HSE06 gives ZrZn7 in Fm-3m a lowest optical phonon frequency at Γ (imaginary shown as negative) of 27.95 1/cm.

PBEsol predicts that YSF in P-6m2 has a lowest optical phonon frequency at Γ (imaginary shown as negative) of 163.1 1/cm, a directionally averaged lattice thermal conductivity κL at 300 K of 7.986 W m⁻¹ K⁻¹, a lattice thermal conductivity perpendicular to the c axis at 300 K of 8.010 W m⁻¹ K⁻¹, a c-axis lattice thermal conductivity at 300 K of 7.938 W m⁻¹ K⁻¹ and an average κL at 300 K (isotopically pure) of 7.999 W m⁻¹ K⁻¹.

PET-OMat-S (machine-learned potential) gives fluorite-type BaF2 a lowest optical phonon frequency at Γ (imaginary shown as negative) of 172.1 1/cm, a directionally averaged lattice thermal conductivity κL at 300 K of 5.223 W m⁻¹ K⁻¹ and an average κL at 300 K (isotopically pure) of 5.233 W m⁻¹ K⁻¹. In experiments on it, the thermal conductivity is 0.12 W/(cm K) (fluorite, single crystal, 273 K).

rVV10 gives Y3B2 in R-3m a lowest optical phonon frequency at Γ (imaginary shown as negative) of 58.26 1/cm.

r2SCAN predicts that Ta2W2Re in I4mm has a lowest optical phonon frequency at Γ (imaginary shown as negative) of 105.1 1/cm.

rVV10 predicts that In3GaSe3S in Cm has a lowest optical phonon frequency at Γ (imaginary shown as negative) of 41.48 1/cm.

PET-OMat-S (machine-learned potential) gives TiCo4Cu3 in I4/mmm a lowest optical phonon frequency at Γ (imaginary shown as negative) of 138.3 1/cm.

r2SCAN predicts that Sc2InAl2N5 in R3m has a lowest optical phonon frequency at Γ (imaginary shown as negative) of 107.7 1/cm, a directionally averaged lattice thermal conductivity κL at 300 K of 8.172 W m⁻¹ K⁻¹, a lattice thermal conductivity perpendicular to the c axis at 300 K of 8.965 W m⁻¹ K⁻¹, a c-axis lattice thermal conductivity at 300 K of 6.584 W m⁻¹ K⁻¹ and an average κL at 300 K (isotopically pure) of 8.176 W m⁻¹ K⁻¹.

r2SCAN gives Zn4Si in I-42m a lowest optical phonon frequency at Γ (imaginary shown as negative) of -51.61 1/cm.

r2SCAN predicts that Cr2Mn3Al in P4/mmm has a lowest optical phonon frequency at Γ (imaginary shown as negative) of 120.6 1/cm.

rev-vdW-DF2 predicts that HfPdAl2 in P4/mmm (using the HfPdGa2 cell parameters) has a lowest optical phonon frequency at Γ (imaginary shown as negative) of 107.9 1/cm.

PBEsol predicts that In2AlN3 in Cmc21 has a lowest optical phonon frequency at Γ (imaginary shown as negative) of 101.0 1/cm, a directionally averaged lattice thermal conductivity κL at 300 K of 47.62 W m⁻¹ K⁻¹ and an average κL at 300 K (isotopically pure) of 47.90 W m⁻¹ K⁻¹.

r2SCAN+D3(BJ)-ATM gives In6WO12 in R-3 (+3% biaxial strain in the (0001) plane) a lowest optical phonon frequency at Γ (imaginary shown as negative) of 72.15 1/cm, an average electronic part of the relative permittivity of 4.877, a long-wavelength refractive index n∞ averaged over polarisation directions of 2.208 and a linear birefringence (e-ray index minus o-ray index) of -0.055.

HSE12s gives MoCo in P4/mmm a lowest optical phonon frequency at Γ (imaginary shown as negative) of 170.9 1/cm.

r2SCAN+D3(BJ) gives TeP2O6F2 in P-3 a lowest optical phonon frequency at Γ (imaginary shown as negative) of -29.77 1/cm.

HSE06 gives Sr2Ca2Mg2AsP3 in Cm ([001]–[010] shear strain: +0.75%) a lowest optical phonon frequency at Γ (imaginary shown as negative) of 84.35 1/cm.

PET-OMAD-S (machine-learned potential) gives hexagonal CdS (uniaxial strain ∥ [1-100]: -1.5%) a lowest optical phonon frequency at Γ (imaginary shown as negative) of 41.03 1/cm.

HSE06 predicts that RuPt3 in Cmmm has a lowest optical phonon frequency at Γ (imaginary shown as negative) of 79.67 1/cm.

PET-OMAD-S (machine-learned potential) predicts that LiMgLaPd2 in I-4m2 (+0.8% uniaxial strain along [100]) has a lowest optical phonon frequency at Γ (imaginary shown as negative) of 74.15 1/cm.

PBEsol predicts that Cs2TaSCl5 in I4mm has a lowest optical phonon frequency at Γ (imaginary shown as negative) of 44.10 1/cm, an average electronic part of the relative permittivity of 3.332, a long-wavelength refractive index n∞ averaged over polarisation directions of 1.825 and a linear birefringence (e-ray index minus o-ray index) of 0.057.

PET-OMAD-S (machine-learned potential) predicts that Na2HgSiS4 in I-42m (-4.5% uniaxial strain along [110], other dimensions held) has a lowest optical phonon frequency at Γ (imaginary shown as negative) of 17.28 1/cm.

PBEsol predicts that TaWGe2 in Pm has a lowest optical phonon frequency at Γ (imaginary shown as negative) of 49.48 1/cm.

PBEsol predicts that TiO2-II (biaxial ε∥ = -0.5%, (001) plane) has a lowest optical phonon frequency at Γ (imaginary shown as negative) of 147.4 1/cm, an average electronic part of the relative permittivity of 7.459 and a long-wavelength refractive index n∞ averaged over polarisation directions of 2.731. Measurements on unstrained TiO2 (phase not stated) find a refractive index of 2.9 (at 488 nm, 298 K). Measurements on unstrained TiO2 (rutile, P42/mnm) find an electronic permittivity of 7.

HSE06 gives Ba3Sb2O8 in R-3m (biaxial ε∥ = -1.2%, (0001) plane) a lowest optical phonon frequency at Γ (imaginary shown as negative) of -60.43 1/cm.